With r2SCAN, we obtain for Sm$_2$Mo$_2$C$_3$ (space group C2/m, #12) an energy above hull of 12 meV/atom.

With r2SCAN, we obtain for AgIn$_8$ (space group I4/mmm, #139) an energy above hull of 55 meV/atom.

With r2SCAN, we obtain for La$_6$GeN$_4$ (space group Cmcm, #63) an energy above hull of 17 meV/atom, a cohesive energy of 5.55 eV/atom, a states at Fermi level of 0.35 per eV per atom, an unenhanced Sommerfeld coefficient of 9.0 mJ/(mol K²) and a density of 6.69 g/cm³.

Calculations on K3CuPd2F9 (space group C2/m) with r2SCAN yield an energy above hull of 17 meV/atom.